Computed values

| Crystal | System | Method | Remark | r(Cl-Zn) at the TS, bond formed [Å] | r(Si-F) at the TS, bond formed [Å] | Si-Cl separation at the saddle point (bond broken in the reaction) [Å] | ν_imag of the transition state (lower bound) [cm^-1] |
|---|---|---|---|---|---|---|---|
| fluorinated wurtzite ZnO(10-10), with 11.9 F per nm² | ligand transfer F* + SiHCl3 → Cl* + SiHFCl2, which hands Cl to a top Zn atom (originally bonded to 4 F and 1 O), 1.34 nm² cell | r2SCAN+rVV10 | the saddle covers only a later part of the step; the surface is metastable, as it has a lower form | 3.12 | 1.77 | 2.89 | 70 |